Computed values

DFT-PBEsol predicts that ordered In₀.₂₅Ga₀.₇₅P (R3m, rhombohedral) ((0001) in-plane biaxial strain of -3%) (remark: doubtful) has an average electronic part of the relative permittivity of 10.77 and a static refractive index n(0) averaged over directions of 3.282.